BN [F-43m], +2% uniaxial strain along [001], other dimensions held by LDA -> energy difference ΔE with respect to the unstrained lattice 5.800 meV/atom, stress along the uniaxial loading direction (positive for tension) 16.04 GPa
ordered AgBSe0.5Te1.5 [No. 5], biaxially strained by -1.5% in the (001) plane by r²SCAN -> energy difference ΔE with respect to the unstrained lattice 2.945 meV/atom, direction-averaged in-plane stress σip (positive for tension) -1.419 GPa
HfTi4Mn [No. 12], biaxially strained by -3.6% in the (001) plane by MACE-MPA-0 (machine-learned potential) -> energy difference ΔE with respect to the unstrained lattice 29.02 meV/atom, direction-averaged in-plane stress σip (positive for tension) -7.373 GPa
TaTiNb4Si4 [No. 83], biaxially strained by +1% in the (001) plane by SevenNet-0 (machine-learned potential) -> energy difference ΔE with respect to the unstrained lattice 2.026 meV/atom, direction-averaged in-plane stress σip (positive for tension) 1.982 GPa
ZnAl2O4 spinel [No. 227], biaxially strained by -1% in the (001) plane by GGA-PBEsol -> energy difference ΔE with respect to the unstrained lattice 1.810 meV/atom, direction-averaged in-plane stress σip (positive for tension) -2.865 GPa
2H-GaP, +3.6% biaxial strain parallel to (10-10), zero out-of-plane strain by GGA-PBEsol -> energy difference ΔE with respect to the unstrained lattice 29.90 meV/atom, direction-averaged in-plane stress σip (positive for tension) 6.427 GPa
ordered AgAlSe1.5Te0.5 [No. 5], -3% biaxial strain parallel to (001), zero out-of-plane strain by GGA-PBEsol -> energy difference ΔE with respect to the unstrained lattice 18.42 meV/atom, direction-averaged in-plane stress σip (positive for tension) -3.884 GPa
B3PAsSb [No. 156], uniaxial [0001] strain of +1.6%, laterally clamped by GGA-PBEsol -> energy difference ΔE with respect to the unstrained lattice 3.621 meV/atom, stress along the uniaxial loading direction (positive for tension) 5.021 GPa
Ge-III, biaxially strained by +1.5% in the (001) plane by LDA -> energy difference ΔE with respect to the unstrained lattice 4.356 meV/atom, direction-averaged in-plane stress σip (positive for tension) 2.344 GPa
BeS [No. 136], uniaxial strain ∥ [001]: -0.5% by LDA -> energy difference ΔE with respect to the unstrained lattice 0.204 meV/atom, stress along the uniaxial loading direction (positive for tension) -0.864 GPa
RaSrSTe [No. 160], uniaxial strain ∥ [0001]: +3% by r²SCAN+rVV10 -> energy difference ΔE with respect to the unstrained lattice 4.563 meV/atom, stress along the uniaxial loading direction (positive for tension) 1.400 GPa
InAl7N5AsP2 [No. 6], uniaxial strain ∥ [010]: -2% by GGA-PBEsol -> energy difference ΔE with respect to the unstrained lattice 2.289 meV/atom, stress along the uniaxial loading direction (positive for tension) -2.051 GPa